Simulation summary

formula  space group  system  theory  remark  result
amorphous InGaZnO4 with 6.9 OH groups/nm²  -  Br atom (in Br2HOSn; bonded to Sn; one of 2 alike) of the adsorbed product of the step O-SnBr3* + H2O → O-SnBr2(OH)* + HBr (earlier: SnBr4 binds at O-H and loses Br as HBr), coverage 0.86 × 10¹⁴ cm⁻²  HSE06 ΔSCF on r2SCAN+rVV10 geometries  its lab check passed, but had no case like this; one small patch, and a learned potential made the glass; the surface is metastable, as it has a lower form; the product may have lower forms  Br 3d5/2 core-level binding energy (CLBE, from the surface's pre-adsorption vacuum level, aligned to one measured peak) 73.84 eV
cleavage of the Ta–O bond by H3PO4 in water for the TaO(OH)2-OTaO(OH)2 cluster model of Ta2O5  -  1 further explicit water, etchant at 1 mol/L, an alternative to the lowest path found, a path on which the metal first binds the new group  PBE0-D3(BJ)/SMD//B3LYP-D4  this method missed its lab check; the metal has fewer neighbors than in many solids, so may react far more easily than its film; the metal may hold too few waters; ωB97M-V's barriers on metals are below measured ones; forms with a further bridge, which can be much lower, were left out  Gibbs free energy barrier at 25 °C (largest rise from the reactants or any preceding minimum) 60.8 kJ/mol
wurtzite AlN  P63mc  Ge on Al's site next to S on N's site, charge +1, spin 1/2, about Cs symmetry, nucleus: Al with 4 N at 1.88 to 1.92 Å, 2.67 Å from the atom with the most spin, mean of 2 alike  PBEsol on HSE06 geometries  this charge is never the stable one  ²⁷Al quadrupolar coupling constant -2.68 MHz; Voronoi atomic spin population ρ 0.043 electrons
amorphous mixed oxide of indium, gallium and zinc in the atomic proportions 5:1:6  -  O atom (bonded to 4 Zn; 3.08 Å from the defect) at interstitial H (charge -1; as a hydroxyl; nearest metals Zn at 2.3 Å, Zn at 2.4 Å, Zn at 2.5 Å, In at 2.9 Å and Zn at 2.9 Å)  HSE06 on r2SCAN geometries  such values missed their lab check; a learned potential made the glass; it may ionize in a larger cell; metals trap two of the electrons, and in HSE06 such forms are almost never as stable as charge +1; includes a lasting rearrangement of the glass; the sign means little, as η is near 1  ¹⁷O quadrupole coupling C_Q (eQV_zz/h) 1.57 MHz
Ca-doped polar orthorhombic (Pca2_1) Hf0.5Zr0.5O2 with Ca on 3.12% of cation sites, compensating vacancies on 1.56% and uncompensated vacancies on 1.56% of the O sites  -  cell and ions relaxed to zero stress, single Zr16Hf15CaO62 SQS cell  r2SCAN+rVV10  not checked against measurements  VRH bulk modulus 216 GPa; shear modulus (Voigt–Reuss–Hill average) 105 GPa
wurtzite GaN  P63mc  Mn(Ga)-H(i), net magnetization 4 μB (q = +1), 5 μB (q = 0)  HSE  from an extrapolated curve; such barriers missed their lab check, and real ones can be far lower  height of the crossing point above the initial-state minimum in the configuration coordinate diagram, hole capture at q = 0 0.07 eV
polar Pca2₁ phase of Hf0.5Zr0.5O2 with 12.5 cat.% Gd and compensating vacancies on 3.12% of O sites  -  biaxially strained (0%) (111) film, single Hf14Zr14Gd4O62 SQS, coherent polarization reversal, O-crossing path through Pbcm (cation planes traversed)  DFT-LDA  the same calculation in r2SCAN+rVV10 missed its lab check; real films switch at far lower fields  intrinsic coercive field from the maximum slope of the switching path, forward 23.1 MV/cm; backward intrinsic coercive field (maximum-slope estimate from the switching path) 27.5 MV/cm
pristine (010) facet of β-phase Ga2O3  -  O atom (bonded to C, and to Ga of the surface; O-C 1.17 Å, O-surface Ga 2.17 Å) of intact adsorbed Mo(CO)6, coverage 0.73 × 10¹⁴ cm⁻²  HSE06 ΔSCF on r2SCAN+rVV10 geometries  its lab check passed, but had no case like this; the surface is metastable, as it has a lower form  O 1s core-level binding energy (CLBE, from the surface's pre-adsorption vacuum level, aligned to one measured peak) 539.59 eV; O 1s relative binding energy (substrate line set to zero) 3.30 eV
bare (110) surface of rutile GeO2  -  etch step CF4(g) → CF3 (on 1 O) + F (on 1 Ge) (CF4 breaking its C-F bond), lateral cell size: 1.07 nm²  r2SCAN+rVV10  sensitive to the slab's thickness  ZPE correction to the activation energy from the adsorbed state -0.01 eV; zero-point energy correction to the TS energy with respect to the isolated reactants 0.01 eV; ΔE_ZPE of adsorption into the pre-reaction state 0.02 eV; change in zero-point energy from the separated reactants to the product 0.03 eV
reaction Ni(tmeda)Cl2(g) → Ni(s) + tmeda(g) + Cl2(g)  -  tmeda: tetramethylethylenediamine  optB88-vdW//rev-vdW-DF2  this method missed its lab check, putting depositions too far uphill  E_elec(products) − E_elec(reactants) 2.51 eV; reaction Gibbs energy at 200 °C with all gaseous species at partial pressures of 1 bar 1.56 eV; reaction Gibbs energy at 300 °C with all gaseous species at partial pressures of 1 bar 1.39 eV; reaction Gibbs energy at 400 °C with all gaseous species at partial pressures of 1 bar 1.22 eV
rhombohedral CaSi2  R-3m  randomly distributed substitutional Si on Ca sites, defect-to-lattice-site ratio 6.1:100, corresponding to 18% of the calcium positions  r2SCAN on PBEsol geometries  many defects may have changed form on relaxing; not fully relaxed  density of states at the Fermi level 0.23 states/(eV atom)
tetragonal MoSi2  I4/mmm  cleavage fracture on a (001) plane decorated with Hf_Mo substitutional defects, C11b structure, 2.44 Hf per nm² or 1 per 4 primitive cells of the plane, neutral cell, cut between atomic planes 1.33 Å apart, with Si outermost on both sides, with Hf in the crystal before cleaving  r²SCAN  -  q_Bader(Hf) 1.25 e; closest Hf-Si contact 2.668 Å; elongation along the sheet normal 0.10 Å
amorphous mixed oxide of indium, gallium and zinc in the atomic proportions 1:4:1  -  O atom (bonded to 1 In, 2 Ga and 1 Zn at 1.97 to 2.23 Å), non-defective cell, melt-quench realization 3  r2SCAN with semicore states  such values missed their lab check; a learned potential made the glass  ¹⁷O quadrupole coupling C_Q (eQV_zz/h) 1.73 MHz
alpha-Al2O3  R-3c  Mg(Al)-Mg(Al), charge 0, spin 1, about Ci symmetry, nucleus: O with 3 Al at 1.82 to 1.94 Å and 1 Mg at 1.94 Å, 2.86 Å from the atom with the most spin, mean of 2 alike  HSE  -  isotropic part of the ¹⁷O hyperfine tensor -1.12 MHz; ¹⁷O anisotropic hfi parameter (A∥ − a)/2 -2.48 MHz; ¹⁷O C_Q 2.51 MHz; asymmetry parameter η 0.28; Voronoi atomic spin population ρ 0.029 electrons; site-projected net spin of s character (PAW sphere) 0.001 electrons
the second intermediate in the aqueous cleavage of the Si-O bond of SiF3-OSi(OH)3 (a cluster model of SiO2) by HF  -  1 further explicit water, etchant at 1 mol/L, associative path; at this point: adduct  B3LYP-D4/C-PCM  a structure keeps a stray imaginary mode  Si-O bond distance (bond to the leaving group) 1.865 Å
gas-phase reaction Mo(MeCp)(CO)(NO) + SiH3NHSiH3 → MoH(N(SiH3)2)(MeCp)(CO)(NO)  -  second reactant: a molecular model of an imide bridge; surface modeled: silicon nitride  PW6B95-D3(BJ)//ωB97X-D3(BJ)  not checked against measurements; the path may end in a higher isomer of the product  heat of reaction ΔH at 298 K -88.0 kJ/mol
a free-standing (001) film of 6 cation layers cut from polar orthorhombic (Pca21) Hf0.5Zr0.5O2  -  polar axis c, Hf and Zr in alternate planes, 1×2 cell, with 2 × (OH⁻ added on the positive face and H⁺ added on the negative face), doped with 2 Lu for Hf and 1 O vacancy per 53 Å² cell, dopants in the outermost cation layer at the polarization's negative face  PBEsol on r2SCAN+rVV10 geometries  not checked against measurements; sensitive to the arrangement of H  vacuum-level offset of the doped film minus that of the undoped film (positively polarized surface relative to negatively polarized surface) 0.04 eV
excess W atom in non-crystalline Ru46W28N26  -  relaxed from the largest voids, site-averaged  PBEsol on r2SCAN geometries  the same calculation in r2SCAN missed its lab check; a learned potential made the glass; single hops understate the barrier to diffusion  lowest single-hop migration barrier 1.68 eV; E_sol at the TS of the minimum-barrier hop (vs. bulk W) 1.82 eV
alpha-BeO  -  C(Be), charge state -2, off-site C (interstitial–vacancy-like), free-carrier scattering neglected, directionally averaged  r2SCAN + T-matrix and Boltzmann transport  this method missed its lab check on dopants that give free carriers; the defect's scattering is probably a little low  phononic thermal conductivity at room temperature with 1 × 10¹⁷ defects per cubic centimeter 353 W/m-K; lattice thermal conductivity at room temperature for a defect concentration of 1 × 10¹⁸ cm⁻³ 344 W/m-K; κ_L at room temperature with 1 × 10¹⁹ defects/cm³ 281 W/m-K; lattice thermal conductivity at room temperature for a defect concentration of 1 × 10²⁰ cm⁻³ 121 W/m-K; lattice part of the thermal conductivity at room temperature with 1 × 10²¹ defects per cm³ 35.2 W/m-K
cubic CSi  F-43m  C PKA, PKA coordinated by 4 Si, 184-atom supercell, 0 K, recoil direction [-0.2 -1 -0.57], 29° from the direction to a bonded neighbor, impact parameter 0.9 Å with the Si atom 1.6 Å ahead  r2SCAN molecular dynamics  -  maximum kinetic energy of any atom other than the PKA at a recoil energy of 35.7 eV 8.3 eV; maximum kinetic energy of any atom other than the PKA at a recoil energy of 42.8 eV 13.8 eV; maximum kinetic energy of any atom other than the PKA at a recoil energy of 51.4 eV 20.7 eV; maximum kinetic energy of any atom other than the PKA at a recoil energy of 61.6 eV 28.6 eV; maximum kinetic energy of any atom other than the PKA at a recoil energy of 74 eV 35.2 eV; maximum kinetic energy of any atom other than the PKA at a recoil energy of 81 eV 37.1 eV
tetragonal HfO4Si  I41/amd  P(Si)-V(Hf), lowest-energy configuration for each charge state  r²SCAN  its two charges lie on unlike sites or axes; not checked against measurements  trap level E_t − E_v (1-/3-) 0.97 eV; pressure coefficient of ε(-1/-3) − E_V 14 meV/GPa; d(E_C − E_T)/dp, -1/-3 level 10 meV/GPa
an O vacancy with added H near the interface of amorphous HfO2 on amorphous InGaZn4O7  -  0.6 Å into the amorphous InGaZn4O7 from interface 1  HSE  one site in one model; the defect moves or rebonds away from this site; a lower state of another sort isn't counted; a lower structure may be missing; the passivant doesn't stay bonded at the defect; a nearby site is lower; includes a wider rearrangement of the stack; its depth differs with its charge; not checked against measurements  defect passivation energy, H2 molecule reference, mid-gap Fermi level of amorphous InGaZn4O7 (negative = energy released) -2.52 eV
zinc-blende GeSi  F-43m  Fe(Si), ordered model, q = -2, spin moment 4 μ_B  r²SCAN  -  d_Fe–Ge (4 nearest Ge) 2.37 Å; Fe–Ge stretching force constant for the 4 nearest Ge neighbors 7.3 eV/Å²
amorphous Ga-Zn oxide (Ga:Zn = 2:1)  -  Ga atom (bonded to 4 O; 3.28 Å from the defect) at interstitial H (charge -1; as H on metal; nearest metals Zn at 1.7 Å, Zn at 1.7 Å, Ga at 2.5 Å, Ga at 3.1 Å and Ga at 3.3 Å)  HSE06 on r2SCAN geometries  such values missed their lab check; a learned potential made the glass; usually not the lowest form at this charge; includes a lasting rearrangement of the glass  C_Q(⁷¹Ga) 5.8 MHz